Compound	Symmetry	Method	Result
Na2(SH)(SeH)	Pmc21	r2SCAN shifted to the HSE06 gap	refractive index for 589 nm light polarised parallel to the a-axis 1.69; refractive index n along [010] at λ = 589 nm 1.70; refractive index n in the crystallographic c direction at λ = 589 nm 1.68
Ba3Pa2O5N2	I4/mmm	r2SCAN shifted to the HSE06 gap	refractive index perpendicular to the c axis at 589 nm 2.14; refractive index n in the crystallographic c direction at λ = 589 nm 2.36